## PtPdNi₂, slab cut parallel to the (112̄0) plane, ~8 Å thick, outermost Pd replaced by Co
DFT-r2SCAN results
magnetic moment: 0.75 μB per atom

## rhombohedral titanium [R3̄m], (112̄0) surface, slab thickness = 5.8 Å
HSE12s results
density of states within about 0.2 eV of the Fermi level: 0.619 states/eV per atom

## orthorhombic V₃W₂Mo₃ [Immm], (100) surface, slab thickness = 4.6 Å
PET-OMat-S (machine-learned potential) results
surface energy: 3.20 J/m²

## triclinic ordered AgInSe₀.₇₅S₁.₂₅ [P1]
DFT-HSE06 results
volume: 26.0 Å³ per atom